Calculated properties

amorphous In-Ga oxide (In:Ga = 3:1), O atom (neighbours Ga at 1.86 Å (which has 4 O), Ga at 2.09 Å (6 O), In at 2.19 Å (6 O), In at 2.40 Å (6 O)), defect-free, quenched sample 6, rearranged to a lower form, 1 eV broadening, energy scale calibrated to ZnO's measured peak / r2SCAN with half a core hole (remark: not checked against measurements; a learned potential made the glass) / peak cross-section of the O K-edge absorption (1st of 5 peaks) 0.73 Mb / peak cross-section of the O K-edge absorption (2nd of 5 peaks) 0.90 Mb / peak cross-section of the O K-edge absorption (3rd of 5 peaks) 1.28 Mb / peak cross-section of the O K-edge absorption (4th of 5 peaks) 0.75 Mb / peak cross-section of the O K-edge absorption (5th of 5 peaks) 0.43 Mb
amorphous InGaZnO4 generated with a cooling rate of 3 K/ps, O atom (neighbours In at 2.08 Å (which has 5 O), In at 2.10 Å (4 O), In at 2.17 Å (6 O); 2.85 Å from the defect) at an O vacancy (charge 0; the missing O was bonded to 1 In, 1 Ga and 2 Zn; nearest metals Ga at 1.7 Å, Zn at 1.7 Å, In at 2.6 Å, Zn at 2.8 Å and Ga at 3.7 Å), 1 eV broadening, energy scale calibrated to ZnO's measured peak / r2SCAN with a full core hole (remark: not checked against measurements; a learned potential made the glass) / peak cross-section of the O K-edge absorption (1st of 4 peaks) 1.09 Mb / peak cross-section of the O K-edge absorption (2nd of 4 peaks) 0.71 Mb / peak cross-section of the O K-edge absorption (3rd of 4 peaks) 0.68 Mb / peak cross-section of the O K-edge absorption (4th of 4 peaks) 0.47 Mb
amorphous Ga-Zn oxide (Ga:Zn = 1:5), O atom (neighbours Ga at 1.89 Å (which has 4 O), Zn at 1.92 Å (3 O), Zn at 2.06 Å (4 O), Zn at 2.29 Å (4 O); 2.72 Å from the defect) at an O vacancy (charge +2; the missing O was bonded to 1 Ga and 3 Zn; nearest metals Zn at 2.0 Å, Zn at 2.4 Å, Zn at 2.6 Å, Ga at 2.6 Å and Zn at 3.0 Å), 1 eV broadening, energy scale calibrated to ZnO's measured peak / r2SCAN with half a core hole (remark: not checked against measurements; a learned potential made the glass) / peak cross-section of the O K-edge absorption (1st of 3 peaks) 1.29 Mb / peak cross-section of the O K-edge absorption (2nd of 3 peaks) 1.24 Mb / peak cross-section of the O K-edge absorption (3rd of 3 peaks) 0.62 Mb
amorphous In-Ga oxide (In:Ga = 1:2), O atom (neighbours Ga at 1.85 Å (which has 5 O), Ga at 1.89 Å (5 O), In at 2.28 Å (5 O)), defect-free, quenched sample 3, 1 eV broadening, energy scale calibrated to ZnO's measured peak / LAK with a full core hole on r2SCAN geometries (remark: not checked against measurements; a learned potential made the glass) / peak cross-section of the O K-edge absorption (1st of 4 peaks) 0.98 Mb / peak cross-section of the O K-edge absorption (2nd of 4 peaks) 1.40 Mb / peak cross-section of the O K-edge absorption (3rd of 4 peaks) 0.71 Mb / peak cross-section of the O K-edge absorption (4th of 4 peaks) 0.47 Mb